tetragonal potassium tetrahydroborate
functional: r2SCAN
η$_Q$(H): 0.00
unsigned quadrupole coupling constant (QCC) of H: 0.124 MHz
highest-frequency H NQR line: 0.093 MHz

Ba$_2$B$_{12}$H$_{12}$ (space group Fm-3)
functional: r2SCAN
η$_Q$(H): 0.11
unsigned quadrupole coupling constant (QCC) of H: 0.128 MHz
highest-frequency H NQR line: 0.099 MHz

cubic strontium nickel tungstate
functional: r2SCAN+U
η$_Q$(W): 0.00
V$_{zz}$ at the O nucleus: 2.73 ×10²¹ V/m²
η$_Q$(O): 0.00
unsigned quadrupole coupling constant (QCC) of O: 1.69 MHz
highest-frequency O NQR line: 0.507 MHz

strontium lutetium oxide (SrLu$_2$O$_4$) (space group Fd-3m)
functional: r2SCAN
η$_Q$(O): 0.00
unsigned quadrupole coupling constant (QCC) of O: 1.44 MHz
highest-frequency O NQR line: 0.431 MHz